Calculated properties

Q: What does GGA-PBE give for Ga1 In1 O3 (space group R-3)?
A: The mean electron mass is 0.17 electron masses.

Task: estimate the PW91 result for Ga4Al2PAs5 (space group Cm).
Answer: mean electron mass 0.06 electron masses

Task: estimate the GGA-PBE result for ordered Cd0.25Mg0.75O (space group P3m1) ([0001]–[11-20] shear strain: +1.8%).
Answer: mean electron mass 0.33 electron masses

Task: estimate the WC result for Br3 Cs2 I3 Sn1 (space group R3m).
Answer: mean electron mass 0.28 electron masses

Task: estimate the GGA-PBE result for Zn3P2O8 (space group C2/c) (+1.6% uniaxial strain along [010]).
Answer: mean electron mass 0.44 electron masses

Q: What does GGA-PBE give for CdZnSeTe (space group P3m1) (+1.5% biaxial strain in the (11-20) plane)?
A: The mean electron mass is 0.07 electron masses.

Q: What does GGA-PBEsol give for Cd1 O3 Sn2 (space group C2/m) (-2.4% uniaxial strain parallel to [010])?
A: The mean electron mass is 0.39 electron masses.

Task: estimate the r²SCAN result for RbCdBr3 (space group P63/mmc).
Answer: mean electron mass 0.34 electron masses

Q: What does GGA-PBEsol give for N8 Si6 Sr1 (space group Imm2) ([001]–[100] shear strain: +4.5%) (remark: doubtful)?
A: The mean electron mass is 1.29 electron masses.

Task: estimate the PBE+D3 result for 21R-carborundum (space group R3m).
Answer: mean electron mass 0.52 electron masses
Experiment gives SiC (α, P63mc) an electron mass of 0.6 m_e (averaged effective mass).

Q: What does GGA-PBE give for Ca1 Hf2 O6 Pb1 (space group P4/mmm) (lattice fixed to that of SrPbHf2O6) (remark: doubtful)?
A: The mean electron mass is 0.47 electron masses.

Task: estimate the GGA-PBEsol result for Y2O3 (space group R-3c) (+1.5% biaxial strain in the (0001) plane, other dimensions held).
Answer: mean electron mass 0.47 electron masses

Task: estimate the WC result for a sheet of ZrSSe (+1.5% biaxial strain in its plane).
Answer: mean electron mass 0.45 electron masses

Q: What does GGA-PBE give for In2Ge2O7 (space group Fd-3m) (+0.5% biaxial strain in the (110) plane)?
A: The mean electron mass is 0.16 electron masses.

Task: estimate the GLLB-SC result for hafnium dioxide (space group Pnma) (lattice fixed to that of TiO2).
Answer: mean electron mass 0.58 electron masses

Q: What does r2SCAN+rVV10 give for lithium metaniobate (space group C2/m) (-0.5% uniaxial strain parallel to [010])?
A: The mean electron mass is 1.32 electron masses.

Q: What does r²SCAN give for N2 O1 Si1 Ti1 (space group Cc) (under 8 GPa) (remark: doubtful)?
A: The mean electron mass is 2.40 electron masses.

Q: What does PW91 give for R-Nb2O5 (space group C2/m) (+2% uniaxial strain along [100])?
A: The mean electron mass is 0.64 electron masses.
In experiments on Nb2O5 (α), the electron mass is 4 m_e (oxygen-deficient, n-type, Seebeck effect).

Task: estimate the GGA-PBEsol result for cubic aluminum monophosphide (+1.6% biaxial strain in (111), no Poisson relaxation).
Answer: mean electron mass 0.33 electron masses

Q: What does WC give for LaAs3O8 (space group Cm) (at 3 GPa)?
A: The mean electron mass is 1.39 electron masses.

Q: What does DFT-LDA give for a sheet of SbNbC2 (+2.4% uniaxial strain in its plane, at right angles to a shortest lattice vector, other dimensions held)?
A: The mean electron mass is 0.29 electron masses.

Q: What does AM05 give for ordered Mg0.2Zn0.8O (space group Cm) ((100) in-plane biaxial strain of -1%)?
A: The mean electron mass is 0.19 electron masses.

Q: What does PBE+D3(BJ) give for ordered Mo0.75W0.25S2 (space group Imm2) (+1.5% biaxial strain in (010), no Poisson relaxation) (remark: doubtful)?
A: The mean electron mass is 0.64 electron masses.

Q: What does GGA-PBE give for Al1 Cu2 In1 O4 (space group Imm2) (+1% biaxial strain in (100), no Poisson relaxation)?
A: The mean electron mass is 0.51 electron masses.

Q: What does GGA-PBE give for BiSbS3 (space group C2)?
A: The mean electron mass is 0.54 electron masses.

Task: estimate the r²SCAN result for PbSi2N4 (space group Cc).
Answer: mean electron mass 0.25 electron masses

Task: estimate the GGA-PBEsol result for ordered Ge0.3125Si0.6875 (space group Pm) (+1% biaxial strain in (001), no Poisson relaxation).
Answer: mean electron mass 0.27 electron masses

Task: estimate the optB88-vdW result for Na4MoWO8 (space group F-43m) (+2.4% uniaxial strain along [110], other dimensions held) (remark: doubtful).
Answer: mean electron mass 7.29 electron masses

Task: estimate the GGA-PBEsol result for Ag2 Al1 Ga1 O4 (space group C2/m) (remark: doubtful: the gap is so narrow that the bands may be inverted).
Answer: mean electron mass 0.25 electron masses

Task: estimate the r²SCAN result for Y4Sc2InGaN8 (space group Cm) (-1.2% biaxial strain in the (001) plane).
Answer: mean electron mass 0.33 electron masses

Q: What does GLLB-SC give for Ca1 Cl4 Pb1 (space group P4/nmm)?
A: The mean electron mass is 0.71 electron masses.

Q: What does GGA-PBE give for Cs1 La1 O6 Zr2 (space group Amm2) (-2% uniaxial strain parallel to [010]) (remark: doubtful)?
A: The mean electron mass is 0.77 electron masses.